cubic trimolybdenum silicide in Pm-3n, He interstitial (He_i), at 1 bar He, assuming no compound formation; RPBE on rescaled r2SCAN geometries (remark: not checked against measurements); common logarithm of the equilibrium He-to-host atom ratio in solid solution at 100 °C -82.5; common logarithm of the equilibrium He-to-host atom ratio in solid solution at 400 °C -48.5; common logarithm of the equilibrium He-to-host atom ratio in solid solution at 800 °C -32.7